First-principles data

We ran HSE06 ΔSCF on r2SCAN geometries on a molybdenum interstitial (Mo_i) in 4H-SiC (4H polytype, charge 0, atom: Si with 4 C at 1.78 to 2.02 Å and 1 Mo at 2.20 Å, 2.2 Å from the defect) (remark: such values missed their lab check; the frozen core may make Si's shifts 10 to 20% too large) and found that its silicon 2p core-electron binding energy minus its value at the same site in the defect-free lattice is 0.08 eV and its Si 2p core-level binding energy shift relative to the average over Si sites in the perfect crystal is 0.10 eV.
We ran transition-state theory on optB88-vdW//r2SCAN+rVV10 (no better than guessing on published processes) on the initial uptake of RuO4 after the inhibitor butyl(dimethylamino)dimethylsilane (100 Pa; a full layer wherever it stays) on bare TiN(100) vs. a-SiO2, σ(OH) = 4.1 nm⁻² (at 10 Pa precursor) (remark: r2SCAN+rVV10 missed its lab check on sticking probabilities; first steps on ideal surfaces, not a film's selectivity; one patch of a glass that a learned potential made; the limits are for a further step that takes 1 s or no time; the slab has a lower form; this approach missed its lab check on selectivity; uptake on SiO2 may be too high; uptake on TiN(100) may be too high) and found that its lower bound on log10 of the TiN(100):SiO2 uptake-rate ratio at 350 °C is 5.9 and its upper limit of log10 of the uptake rate on TiN(100) over that on SiO2 at 350 °C is 8.7.
When the reaction Mo(CO)6 → Mo(CO)5* + CO at a full inhibitor layer of butylphosphonic acid (bound by BuPO3H2 + OH* → PC4H10O3* + H2O; 5.4 per nm²) on amorphous Al2O3 film surface with an areal OH density of 7.2/nm² (1.11 nm² periodic slab, gas held at 10 Pa) is calculated with transition-state theory on HSE06-D3(BJ)//r2SCAN+rVV10 (remark: not checked against measurements; a structure isn't fully relaxed; from a constrained structure, not a true saddle; one patch of a glass that a learned potential made; the reference layer relaxed to a lower form; the slab has a lower form; with estimated vibrations), the log k (base 10, k in s⁻¹) for the surface reaction from the adsorbed state at 250 °C is -110.9.
When the aqueous cleavage of the Ti-O bond of Ti(OH)3-OTi(OH)3 (a cluster model of TiO2) by NH2OH (by its O) (3 further explicit waters, etchant at 1 mol/L, direct path with no adduct) is calculated with PBE0-D3(BJ)/SMD//B3LYP-D4 (remark: this method missed its lab check; rough, as its top isn't a saddle; a lower path may exist; the metal has fewer neighbors than in many solids, so may react far more easily than its film; the metal may hold too few waters; ωB97M-V's barriers on metals are below measured ones; forms with a further bridge, which can be much lower, were left out), the Gibbs free energy barrier at 25 °C (largest rise from the reactants or any preceding minimum, including off-path minima) is 37.5 kJ/mol and the log₁₀(k_TST/s⁻¹) per bond (25 °C, [etchant] = 1 M) is 6.2.
We ran r2SCAN+rVV10 on the reaction Ni(HCOO)2* + 2 H* (on O) → Ni vacancy holding 2 H + Ni(HCOO)2(g) at a top Ni atom (originally bonded to 5 O) on clean (100) surface of NiO (simulation cell with a 1.38 nm² cross-section parallel to the surface) (remark: not checked against measurements; another spin state is close in energy) and found that its energy required for desorption of the etch product is 3.41 eV.
We ran HSE on (O2)_i in low-density a-InGaZnO4 (ρ = 5.53 g cm⁻³) (site by a void, relaxed structure for q = 0: triplet O2, r(O–Zn) = 2.38 Å at one end, no O–metal bond at the other) (remark: a learned potential made the glass; not checked against measurements, and a related check on crystals missed; one site in one model) and found that its charge-state transition level (0/2-) under the CBM is 0.37 eV, its charge-state transition level (0/1-) under the CBM is 0.56 eV and its charge-state transition level (1-/2-) under the CBM is 0.17 eV.
When the gas-phase reaction Mo(MeCp)(CO)2(NO) + Si(NH2)4 → Mo(NH2)(CO)2(NO) + Si(NH2)3(cyclo[C(CH3)CHCHCHCH]) (second reactant: a molecular model of an amino group; surface modeled: silicon nitride) is calculated with r2SCAN-D4//ωB97X-D3(BJ) (remark: not checked against measurements; another of the model's groups binds in the highest saddle, which may lie too low), the singlet TS enthalpy at 298 K with respect to the isolated reactants (step 1 of 2) is 144.9 kJ/mol.
When chromium on the indium site (Cr_In) in bixbyite In2O3 (charge 0, spin 3/2, on the In site with 6 O at a mean 2.18 Å, about S6 symmetry, nucleus: Cr with 6 O at 2.05 Å, part of the defect and with the most spin) is calculated with HSE, the integrated spin magnetization in the atom's Voronoi volume is 2.918 electrons, the atomic s spin population ρs (PAW sphere) is 0.026 electrons, the atomic p spin population ρp (PAW sphere) is 0.026 electrons and the d-projected spin magnetization within the atom's PAW sphere is 2.866 electrons.
When randomly distributed substitutional Si on Mo sites in Mo2N (I4_1/amd, no. 141) (18% of Mo sites, equivalent to 12.0 per 100 total lattice sites) is calculated with r2SCAN on PBEsol geometries (remark: the perfect host distorts too; even the perfect host changes shape in PBEsol, so it may not keep this structure; a cell changed shape, which a film might not allow), the Fermi-level DOS per atom is 0.46 states/(eV atom).
We ran r2SCAN+rVV10 on the reaction imidazole → N2C3H3* + H* (by N-H scission, opening one of the surface's Si-O bonds) on amorphous SiO2 film surface with an areal OH density of 4.1/nm² (cell footprint 1.45 nm²) (remark: one patch of a glass that a learned potential made; the slab has a lower form) and found that its length of the H-O bond created by the reaction, measured in the product is 0.96 angstrom and its length of the N-Si bond created by the reaction, measured in the product is 1.74 angstrom.
When the gas-phase ion-pair formation e⁻ + GaMe2(NiPr2) → GaMe2⁻ + NiPr2⁺ (rearranged) + e⁻ is calculated with ωB97M-V//ωB97X-D3(BJ) (remark: not checked against measurements), the thermochemical threshold Eth(0 K) is 7.46 eV.
We ran RPBE//rev-vdW-DF2 on the surface reaction RuH2_ads → RuH_ads + H_ads on single-crystal Ru(0001) and found that its activation energy from the adsorbed reactant is 0.11 eV.